wurtzite SiC, initialized in the wurtzite phase by SevenNet-l3i5+D3(BJ) (machine-learned potential) => energy difference ΔE with respect to the R3m phase 1.84 meV per atom